BiAs2 (C2/m, monoclinic) / HSE06 hybrid DFT / theoretical electronic band gap of a single layer: 0.59 eV
BiICl4 (C2/c) / HSE06 hybrid DFT / theoretical electronic band gap of a single layer: 3.35 eV
Al2Mg2Se5 (P-3m1, trigonal) / HSE06 hybrid DFT / theoretical electronic band gap of a single layer: 2.28 eV
PbBaI (R-3m, rhombohedral) / r²SCAN+rVV10 / theoretical electronic band gap of a single layer: 0.00 eV
VNp2Cl8 (C2/m, monoclinic) / HSE06 hybrid DFT / theoretical electronic band gap of a single layer: 3.06 eV
Pm2GeCl2 (R-3m, rhombohedral) / HSE06 hybrid DFT (remark: 4f levels left out) / theoretical electronic band gap of a single layer: 0.50 eV
Ni2SrTe3O8Cl2 (P2_1/c, monoclinic) / HSE06 hybrid DFT / theoretical electronic band gap of a single layer: 4.49 eV
UH4C8O6 (P-1) / HSE06 hybrid DFT / theoretical electronic band gap of a single layer: 3.76 eV
GaGeAsS (P3m1, trigonal) / HSE06 hybrid DFT / theoretical electronic band gap of a single layer: 2.27 eV
WCu2Te4 (P-42m, tetragonal) / HSE06 hybrid DFT / theoretical electronic band gap of a single layer: 1.19 eV
Co(C4H6N8)(N3)2 (P-1) / HSE06 hybrid DFT / theoretical electronic band gap of a single layer: 3.01 eV
BiSbAs (C2/m, monoclinic) / HSE06 hybrid DFT / theoretical electronic band gap of a single layer: 1.32 eV
Ni11Ge2Se4 (P4mm) / r²SCAN+rVV10 / theoretical electronic band gap of a single layer: 0.00 eV
LaI3 (Cmcm, orthorhombic) / r²SCAN+rVV10 / theoretical electronic band gap of a single layer: 2.52 eV / theoretical SOC-included band gap E_g of the monolayer: 2.34 eV
YPSe2S2 (P-1, triclinic) / HSE06 hybrid DFT / theoretical electronic band gap of a single layer: 2.68 eV
Sn2TlNaF6 (R3, rhombohedral) / r²SCAN+rVV10 / theoretical electronic band gap of a single layer: 4.22 eV
C12H16Br2N2Na2O7S2 (C2, monoclinic) / HSE06 hybrid DFT / theoretical electronic band gap of a single layer: 4.59 eV
ThTe2Br2 (C2/m, monoclinic) / r²SCAN+rVV10 / theoretical electronic band gap of a single layer: 1.67 eV / theoretical minimum direct band gap of the monolayer: 1.74 eV / theoretical SOC-included band gap E_g of the monolayer: 1.57 eV
VSeCl (C2/m, monoclinic) / HSE06 hybrid DFT / theoretical electronic band gap of a single layer: 1.82 eV
CuC2S2O6F6 (P-1) / r²SCAN+rVV10 / theoretical electronic band gap of a single layer: 1.22 eV / theoretical minimum direct band gap of the monolayer: 1.25 eV
Tl2TeOF4 (Cmcm, orthorhombic) / HSE06 hybrid DFT / theoretical electronic band gap of a single layer: 5.27 eV
NbZr3S8 (R-3m, rhombohedral) / r²SCAN+rVV10 / theoretical electronic band gap of a single layer: 0.00 eV
InSbS3 (C2/m) / r²SCAN+rVV10 / theoretical electronic band gap of a single layer: 1.50 eV / theoretical minimum direct band gap of the monolayer: 1.79 eV / theoretical SOC-included band gap E_g of the monolayer: 1.48 eV
PbF4 (I4/mmm, tetragonal) / HSE06 hybrid DFT / theoretical electronic band gap of a single layer: 4.57 eV